When the gas-phase reaction LaCl2(NMe2) → LaCl2 + NMe2 is calculated with CCSD(T)//PBE0-D3(BJ) (remark: not checked against measurements), the bond dissociation energy at 298 K (as an enthalpy) is 366.8 kJ/mol.
When the gas-phase reaction Cu(hfac)2(NCMe) → Cu(hfac)2 + MeCN (NCMe: acetonitrile, hfac: hexafluoroacetylacetonato) is calculated with r²SCAN-D4//PBE0-D3(BJ) (remark: this method missed its lab check), the bond dissociation energy at 298 K (as an enthalpy) is 44.2 kJ/mol.
When the gas-phase reaction MoF2Cl3 → MoFCl3 + F is calculated with PBE0-D3(BJ), the bond dissociation energy at 298 K (as an enthalpy) is 334.1 kJ/mol and the entropy of reaction, ΔS_rxn (T = 298 K, P = 1 bar) is 146 J/(mol K).
When the gas-phase reaction HfCl3Br → HfCl2Br + Cl is calculated with PBE0-D3(BJ) (remark: not checked against measurements), the bond dissociation energy at 298 K (as an enthalpy) is 499.3 kJ/mol and the entropy of reaction, ΔS_rxn (T = 298 K, P = 1 bar) is 142 J/(mol K).